DFT results

Within TM, a substitutional scandium impurity at the niobium site in C15 Cr2Nb (Fd-3m, No. 227) (1/8 substitution) is found to have a ΔE_sub of 0.3 eV.